## a-B0.7Dy0.3O1.5 on a Si substrate
r2SCAN with hybrid band edges results
remark: a learned potential made the glass; this method failed its lab check; 4f levels left out
electron barrier: 2.708 eV
hole barrier: 4.253 eV

## tetragonal Nb3Si(100) contact to hexagonal Na3Sb(10-11)
r2SCAN+rVV10 with HSE06 band edges results
remark: this method failed a lab check: a barrier's change between two metals on one substrate
electron barrier: -0.35 eV
hole barrier: 1.24 eV

## IrGa in contact with AlGaN2(000-1)
r2SCAN with HSE06 band edges results
remark: this method failed its lab check
electron barrier: 2.32 eV
hole barrier: 1.86 eV

## a-Al0.6Hf0.4O1.7 on a GaP substrate
r2SCAN with hybrid band edges results
remark: a learned potential made the glass; this method failed its lab check
electron barrier: 1.929 eV
hole barrier: 2.645 eV

## a-Nb0.7La0.3O2.2 on an AlGaAs2 substrate
r2SCAN with hybrid band edges results
remark: a learned potential made the glass; this method failed its lab check
electron barrier: 0.365 eV
hole barrier: 3.302 eV

## B2 TiTc(100) contact to defect chalcopyrite ZnAl2Te4(100)
r2SCAN+rVV10 with HSE06 band edges results
remark: this method failed a lab check: a barrier's change between two metals on one substrate
electron barrier: 1.06 eV
hole barrier: 1.14 eV

## HfMo2 on H-terminated diamond(001)
r2SCAN with HSE06 band edges results
remark: this method failed its lab check
electron barrier: 4.18 eV
hole barrier: 1.11 eV

## bcc Nb(110) contact to perovskite CaSnO3(001)
r2SCAN+rVV10 with HSE06 band edges results
remark: this method failed a lab check: a barrier's change between two metals on one substrate
electron barrier: 0.04 eV
hole barrier: 4.17 eV

## PdH in contact with O-terminated diamond(110)
r2SCAN with HSE06 band edges results
remark: this method failed its lab check
electron barrier: 4.25 eV
hole barrier: 1.05 eV

## P4/mbm Hf3Ge2(110) on Cmcm Al2TiO5(010)
r2SCAN+rVV10 with HSE06 band edges results
remark: this method failed a lab check: a barrier's change between two metals on one substrate
electron barrier: 0.44 eV
hole barrier: 4.28 eV

## cubic LaPt2(100) contact to tetragonal AlInAs2(100) [zincblende (110)]
r2SCAN+rVV10 with HSE06 band edges results
remark: this method failed a lab check: a barrier's change between two metals on one substrate
electron barrier: 0.58 eV
hole barrier: 0.82 eV

## α-FeSi2 in contact with Si(001), with interfacial O
r2SCAN with HSE06 band edges results
remark: this method failed its lab check
electron barrier: 0.73 eV
hole barrier: 0.39 eV

## tetragonal Nb5Te4(100) contact to orthorhombic antiperovskite Sr3SiO(100)
r2SCAN+rVV10 with HSE06 band edges results
remark: this method failed a lab check: a barrier's change between two metals on one substrate
electron barrier: 0.75 eV
hole barrier: -0.06 eV

## Ta2Ni in contact with ZnO(0001)
r2SCAN with HSE06 band edges results
remark: this method failed its lab check
electron barrier: -0.86 eV
hole barrier: 3.36 eV

## NiSi in contact with AlN(0001)
r2SCAN with HSE06 band edges results
remark: this method failed its lab check
electron barrier: 2.63 eV
hole barrier: 2.97 eV

## HfRh in contact with 4H-SiC(0001)
r2SCAN with HSE06 band edges results
remark: this method failed its lab check
electron barrier: 1.20 eV
hole barrier: 1.93 eV

## MgLa on ZnO(000-1)
r2SCAN with HSE06 band edges results
remark: this method failed its lab check
electron barrier: 0.00 eV
hole barrier: 2.50 eV

## Ir2Si in contact with N-terminated diamond(001)
r2SCAN with HSE06 band edges results
remark: this method failed its lab check
electron barrier: 3.16 eV
hole barrier: 2.14 eV

## trigonal Ni2In3(0001) contact to trigonal Si3N4(10-10)
r2SCAN+rVV10 with HSE06 band edges results
remark: this method failed a lab check: a barrier's change between two metals on one substrate
electron barrier: 3.90 eV
hole barrier: 2.24 eV

## MgIr2 in contact with Si(001)
r2SCAN with HSE06 band edges results
remark: this method failed its lab check
electron barrier: 0.60 eV
hole barrier: 0.52 eV

## CuAl2 in contact with 3C-SiC(001)
r2SCAN with HSE06 band edges results
remark: this method failed its lab check
electron barrier: 0.16 eV
hole barrier: 2.06 eV

## VSi2 in contact with InAlP2(001)
r2SCAN with HSE06 band edges results
remark: this method failed a lab check: a barrier's change between two contacts on one III–V crystal; this method failed a lab check: a barrier's change between two nitrides or other such compounds on Si or Ge
electron barrier: 1.23 eV
hole barrier: 1.00 eV

## α-FeSi2 on Si(001), with segregated B
r2SCAN with HSE06 band edges results
remark: this method failed its lab check
electron barrier: 0.74 eV
hole barrier: 0.38 eV

## Ag(001) on K2NiF4-structured Sr2TiO4(001)
r2SCAN+rVV10 with HSE06 band edges results
electron barrier: 1.19 eV

## cubic LaRh2(100) contact to tetragonal AgAuF4(100)
r2SCAN+rVV10 with HSE06 band edges results
remark: this method failed a lab check: a barrier's change between two metals on one substrate
electron barrier: 1.43 eV
hole barrier: 0.87 eV

## Cd(0001) on orthorhombic perovskite-structured SrHfO3(001)
r2SCAN+rVV10 with HSE06 band edges results
electron barrier: 2.03 eV

## P-6m2 WC(10-10) on I4mm BaSrTi2O6(110) [perovskite (100)]
r2SCAN+rVV10 with HSE06 band edges results
remark: this method failed a lab check: a barrier's change between two metals on one substrate
electron barrier: 1.40 eV
hole barrier: 1.90 eV

## Ni4B3 in contact with 6H-SiC(000-1)
r2SCAN with HSE06 band edges results
remark: this method failed its lab check
electron barrier: 0.92 eV
hole barrier: 1.99 eV

## Au(001) on MgGa2O4(001) (spinel structure)
r2SCAN+rVV10 with HSE06 band edges results
electron barrier: 1.45 eV

## CsCl-type SmRh(110) contact to cubic ZnFe2O4(110)
r2SCAN+rVV10 with HSE06 band edges results
remark: this method failed a lab check: a barrier's change between two metals on one substrate; 4f levels left out
electron barrier: 0.86 eV
hole barrier: 2.03 eV

## rhombohedral Sb(0001) contact to foordite SnNb2O6(001)
r2SCAN+rVV10 with HSE06 band edges results
remark: this method failed a lab check: a barrier's change between two metals on one substrate
electron barrier: 0.33 eV
hole barrier: 2.15 eV

## TaRu in contact with β-Ga2O3(001)
r2SCAN with HSE06 band edges results
remark: this method failed its lab check
electron barrier: 0.28 eV
hole barrier: 3.91 eV